DFT results

| crystal | symmetry | system | theory | remark | result |
|---|---|---|---|---|---|
| titanium aluminide | P4/mmm | isolated [001] wire in vacuum, 0.95 nm in diameter,, indices of the four-atom cell, 18 atoms per repeat, as Al9Ti9 | RPBE on rescaled r²SCAN geometries | another spin state competes | DOS at EF 0.809 states/(eV atom) |
| platinum silicide | Pnma | isolated [100] wire in vacuum, 0.64 nm in diameter,, 12 atoms per repeat, as Pt6Si6 | PBEsol on rescaled r²SCAN geometries | partly reconstructed from the ideal cut | broadened density of states at the Fermi level (EF in the band gap) 0.0061 states/(eV atom) |
| tantalum mononitride | Fm-3m | N lattice sites left vacant at random, 2.9 per 100 lattice sites, or 6% of the N sites | LDA on PBEsol geometries | the perfect host distorts too | DOS at EF 0.33 states/(eV atom) |
| Ir | Fm-3m | free-standing 1.24 nm diameter [110] nanowire, 23 atoms per repeat | PBEsol on rescaled r²SCAN geometries | functionals differ widely on its moments; its moments gain little, and may vanish with more k-points | DOS at EF 1.42 states/(eV atom) |
| nickel monosilicide | Pnma | unsupported (100) film with a thickness of 0.77 nm, made, 12 atomic layers, both faces Si-terminated and cut 0.87 Å above the next Ni layer, with 5.4 N atoms/nm² adsorbed in an ordered layer on the top face | r²SCAN | partly reconstructed from the ideal cut | DOS at EF per conductor atom 0.328 states/(eV atom) |
| rhodium aluminide | Pm-3m | Al lattice sites left vacant at random, 6.1 per 100 lattice sites, or 12% of the Al sites | r²SCAN on PBEsol geometries | - | DOS at EF 0.24 states/(eV atom) |
| W | Im-3m | free-standing 1.27 nm diameter [100] nanowire, 25 atoms per repeat | PBEsol on rescaled r²SCAN geometries | - | DOS at EF 0.639 states/(eV atom) |
| ruthenium monosilicide | Pm-3m | Ru lattice sites left vacant at random, 2.8 per 100 lattice sites, or 6% of the Ru sites | r²SCAN on PBEsol geometries | - | DOS at EF 0.17 states/(eV atom) |
| Al | Fm-3m | randomly placed P atoms on Al sites, 5.8 per 100 lattice sites | LDA on PBEsol geometries | - | DOS at EF 0.39 states/(eV atom) |
| dimolybdenum nitride | I4_1/amd | unsupported (100) film with a thickness of 0.43 nm, made, 2 atomic layers | PBEsol + non-self-consistent spin-orbit coupling on rescaled r²SCAN geometries | - | DOS at EF 0.964 states/(eV atom) |
| molybdenum | Im-3m | randomly distributed B interstitials, 3.0 per 100 lattice sites | r²SCAN on PBEsol geometries | - | DOS at EF 0.57 states/(eV atom) |
| tantalum monocarbide | Fm-3m | silicon atoms randomly occupying tantalum lattice sites, 2.9 per 100 lattice sites, or 6% of the Ta sites | r²SCAN on PBEsol geometries | - | DOS at EF 0.26 states/(eV atom) |
| ruthenium aluminide | Pm-3m | unsupported (111) film with a thickness of 0.43 nm, made, 5 atomic layers, both faces Al-terminated | RPBE on rescaled r²SCAN geometries | functionals differ widely on its moments | DOS at EF 0.940 states/(eV atom) |
| cobalt monosilicide | P2_13 | randomly distributed C interstitials, 3.1 per 100 lattice sites | r²SCAN on PBEsol geometries | the interstitials may not be on their most stable site | DOS at EF 0.26 states/(eV atom) |
| AlIr | Pm-3m | aluminum atoms randomly occupying iridium lattice sites, 11.8 per 100 lattice sites, or 24% of the Ir sites | PBEsol | a cell changed shape, which a film might not allow | DOS at EF 0.29 states/(eV atom) |
| non-crystalline Ti20Si80 | - | melt-quenched | PBEsol | a learned potential made the glass | DOS at EF 0.43 states/(eV atom) |
| cobalt disilicide | Fm-3m | unsupported (110) film with a thickness of 1.13 nm, made, 6 atomic layers, with 5 F atoms/nm² adsorbed in an ordered layer on the top face | PBEsol on rescaled r²SCAN geometries | - | DOS at EF per conductor atom 0.419 states/(eV atom) |
| copper dialuminide | I4/mcm | randomly distributed N interstitials, 11.9 per 100 lattice sites | LDA on PBEsol geometries | a cell changed shape, which a film might not allow | DOS at EF 0.27 states/(eV atom) |
| amorphous WSi2 | - | melt-quenched | LDA on PBEsol geometries | not fully relaxed; a learned potential made the glass | DOS at EF 0.38 states/(eV atom); energy above the I4/mmm crystal 0.471 eV/atom |
| niobium arsenide | I4_1md | unsupported (100) film with a thickness of 1.21 nm, made, 7 atomic layers | PBEsol + non-self-consistent spin-orbit coupling on rescaled r²SCAN geometries | functionals differ widely on its moments | DOS at EF 0.580 states/(eV atom) |
| Ag | Fm-3m | free-standing 1.31 nm diameter [100] nanowire, 32 atoms per repeat | PBEsol on rescaled r²SCAN geometries | - | DOS at EF 0.340 states/(eV atom) |
| Al2Y | Fd-3m | Al lattice sites left vacant at random, 5.9 per 100 lattice sites, or 9% of the Al sites | PBEsol | - | DOS at EF 0.67 states/(eV atom) |
| tantalum metal | Im-3m | unsupported (100) film with a thickness of 1.16 nm, made, 7 atomic layers | r²SCAN | - | DOS at EF 1.01 states/(eV atom) |
| titanium disilicide | Fddd | silicon atoms randomly occupying titanium lattice sites, 6.2 per 100 lattice sites, or 19% of the Ti sites | PBEsol | many defects may have changed form on relaxing | DOS at EF 0.40 states/(eV atom) |
| nickel monoaluminide | Pm-3m | isolated [100] wire in vacuum, 0.46 nm in diameter,, 4 atoms per repeat, as Al2Ni2 | PBEsol on rescaled r²SCAN geometries | the relaxation wasn't fully converged; its moments gain little, and may vanish with more k-points | DOS at EF 1.16 states/(eV atom) |
| scandium trialuminide | Pm-3m | isolated [100] wire in vacuum, 2.16 nm in diameter,, 88 atoms per repeat, as Al66Sc22 | RPBE on rescaled r²SCAN geometries | - | DOS at EF 0.384 states/(eV atom) |
| Cu | Fm-3m | free-standing 0.62 nm thick (111) film, 3 atomic layers, with 9 F atoms/nm² adsorbed in an ordered layer on the top face | r²SCAN | - | DOS at EF per conductor atom 0.289 states/(eV atom) |
| WC | P-6m2 | randomly placed W vacancies, 2.9 per 100 lattice sites, or 6% of the W sites | LDA on PBEsol geometries | - | DOS at EF 0.25 states/(eV atom) |
| tantalum trialuminide | I4/mmm | tantalum atoms randomly occupying aluminum lattice sites, D022 structure, 6.2 per 100 lattice sites, or 8% of the Al sites | r²SCAN on PBEsol geometries | - | DOS at EF 0.28 states/(eV atom) |
| molybdenum phosphide | P-6m2 | unsupported (0001) film with a thickness of 0.48 nm, made, 3 atomic layers, both faces P-terminated | RPBE on rescaled r²SCAN geometries | a lower magnetic state may have been missed | DOS at EF 1.23 states/(eV atom) |
| Ru | P63/mmc | free-standing 1.17 nm thick (10-10) film, 10 atomic layers, both faces Ru-terminated and cut 0.78 Å above the next layer, with 8.7 N atoms/nm² adsorbed in an ordered layer on the top face | RPBE on rescaled r²SCAN geometries | functionals differ widely on its moments | DOS at EF per conductor atom 1.22 states/(eV atom) |
| rhodium silicide | P2_13 | disorder due to antisite defects, long-range order parameter 0.75, where 1 is ordered and 0 random | LDA on PBEsol geometries | the lattice partly rebuilt itself on relaxing; not fully relaxed | DOS at EF 0.33 states/(eV atom); energy per atom relative to the perfect crystal 0.197 eV per atom |